Simulation summary

| compound | symmetry | method | magnetic moment [μB per atom] |
|---|---|---|---|
| CrV₆Ge | Pm-3, #200 | r²SCAN | 0.0 |